amorphous SiO2 with 4.1 OH per nm², carrying the product of O-H* + Ru(EtCp)(NC4H4) → O-Ru(EtCp)* + pyrrole, reaction Ru(EtCp)* + H2 → RuH(EtCp)* + H* (with that H on an atom that held the fragment), 1.45 nm² cell, gas at 10 Pa
functional: transition-state theory on ωB97M-V//r2SCAN+rVV10
remark: not checked against measurements; no saddle was found; one patch of a glass that a learned potential made; the precursor's own reaction is doubtful; the slab has a lower form
log10 of the site-normalised forward rate (s⁻¹) at 250 °C, reverse step neglected: -3.2

wz-CoO(0001) with 5.7 bridging OH nm⁻², as a model of the native oxide on cobalt, reaction HfCl4 → HfCl3* + Cl* at a full inhibitor layer of butylphosphonic acid (bound by BuPO3H2 → PC4H10O3* + H*; 2.8 per nm²), less one molecule per cell,, 1.40 nm² surface unit cell, gas-phase pressure of 10 Pa
functional: transition-state theory on rev-vdW-DF2//r2SCAN+rVV10
remark: not checked against measurements; from a constrained structure, not a true saddle; no saddle was found; this method nearly closes the oxide's gap; with estimated vibrations
log10 of the site-normalised forward rate (s⁻¹) at 250 °C, reverse step neglected: 4.1

clean TiN(100) surface, reaction [C6H5S]* + MoCl5 → Cl* + [C6H5S]MoCl4* at a full inhibitor layer of benzenethiol (bound by PhSH → C6H5S* + ½ H2; 2.8 per nm²), 1.78 nm² surface unit cell, gas-phase pressure of 10 Pa
functional: transition-state theory on rev-vdW-DF2//r2SCAN+rVV10
remark: not checked against measurements; from a constrained structure, not a true saddle; no saddle was found; with estimated vibrations
log10 of the site-normalised forward rate (s⁻¹) at 400 °C, reverse step neglected: 4.1

bare TaN(100), cubic phase, distorted, reaction MoCl5 → MoCl4* + Cl*, 1.54 nm² surface unit cell, gas-phase pressure of 10 Pa
functional: transition-state theory on rev-vdW-DF2//r2SCAN+rVV10
remark: this method missed its lab check on sticking probabilities; a structure isn't fully relaxed; from a constrained structure, not a true saddle; includes a rearrangement of the surface; its electronic state is in doubt; the ideal slab's distortion is peculiar to this cell; with estimated vibrations
log10 of the site-normalised forward rate (s⁻¹) at 250 °C, reverse step neglected: 4.1

a-HfO2 with an OH site density of 6.7 sites/nm², reaction [CHO2]* + HfCl4 → Cl* + [CHO2]HfCl3* at a full inhibitor layer of HCOOH (bound by HCOOH + OH* → CHO2* + H2O; 6.7 per nm²), 1.19 nm² surface unit cell, gas-phase pressure of 10 Pa
functional: transition-state theory on r2SCAN+rVV10
remark: not checked against measurements; from a constrained structure, not a true saddle; no saddle was found; one patch of a glass that a learned potential made; with estimated vibrations
log10 of the site-normalised forward rate (s⁻¹) at 250 °C, reverse step neglected: 4.1

clean Mo(110), reaction [O]* + MoOF4 → F* + [O]MoOF3* at a full inhibitor layer of acetic acid (bound by AcOH → C2H3O* + O* + ½ H2; 3.9 per nm²), 1.54 nm² surface unit cell, gas-phase pressure of 10 Pa
functional: transition-state theory on rev-vdW-DF2//r2SCAN+rVV10
remark: not checked against measurements; with estimated vibrations
log10 of the site-normalised forward rate (s⁻¹) at 400 °C, reverse step neglected: 4.2

bare Ru(0001), reaction Ru(tmm)(CO)3 → Ru(tmm)(CO)2* + CO* (Ru(tmm)(CO)3 = tricarbonyl(trimethylenemethane)ruthenium) at a full inhibitor layer of phenylphosphonic acid (bound by PhPO3H2 → PC6H6O3* + ½ H2; 1.9 per nm²), less one molecule per cell,, 1.57 nm² cell, gas at 10 Pa
functional: transition-state theory on r2SCAN+rVV10
remark: not checked against measurements; from a constrained structure, not a true saddle; no saddle was found; with estimated vibrations
log10 of the site-normalised forward rate (s⁻¹) at 250 °C, reverse step neglected: 4.2

native oxide of molybdenum, modeled as amorphous MoO3 with 4.1 OH per nm², reaction [C2H5O]* + HfCl4 → Cl* + [C2H5O]HfCl3 at a full inhibitor layer of ethanol (bound by EtOH + OH* → C2H5O* + H2O; 3.4 per nm²), less one molecule per cell,, 1.46 nm² surface unit cell, gas-phase pressure of 10 Pa
functional: transition-state theory on r2SCAN+rVV10
remark: not checked against measurements; no saddle was found; one patch of a glass that a learned potential made; the products lie above the transition state; with estimated vibrations
log10 of the site-normalised forward rate (s⁻¹) at 250 °C, reverse step neglected: 4.1

bare W(110), reaction HfCl4 → HfCl3* + Cl* at a full inhibitor layer of 1,3-dimethylimidazol-2-ylidene (bound by IMe → C5H7N2* + ½ H2; 3.4 per nm²), 1.48 nm² cell, gas at 10 Pa
functional: transition-state theory on r2SCAN+rVV10
remark: not checked against measurements; from a constrained structure, not a true saddle; the inhibitors move aside, over an unknown barrier; the top may be a constrained point on the way into the layer; with estimated vibrations
log10 of the site-normalised forward rate (s⁻¹) at 250 °C, reverse step neglected: 0.4

disordered RuO2 layer on Ru(0001), with 3.8 OH per nm² (a model of ruthenium's native oxide), reaction O-H* + Hf(NEtMe)4 → O-Hf(NEtMe)3* + HNEtMe (Hf(NEtMe)4 = tetrakis(ethylmethylamido)hafnium), 1.57 nm² cell, gas at 10 Pa
functional: transition-state theory on optB88-vdW//r2SCAN+rVV10
remark: r2SCAN+rVV10 missed its lab check on sticking probabilities; a lower path may exist; a lower, reacted state exists; a structure isn't fully relaxed; assumes that the by-product leaves before the product settles; includes a change of the surface's moments; includes a rearrangement of the surface; its electronic state is in doubt; one patch of a glass that a learned potential made; with estimated vibrations
log10 of the site-normalised forward rate (s⁻¹) at 250 °C, reverse step neglected: 4.1

clean Ta(110), reaction MoCl5 → MoCl4* + Cl* at a full inhibitor layer of aniline (bound by aniline → C6H6N* + ½ H2; 2.4 per nm²), 1.23 nm² surface unit cell, gas-phase pressure of 10 Pa
functional: transition-state theory on rev-vdW-DF2//r2SCAN+rVV10
remark: not checked against measurements; the adsorbed precursor is ionized, so this holds only at about one per cell; with estimated vibrations
log10 of the site-normalised forward rate (s⁻¹) at 400 °C, reverse step neglected: 4.1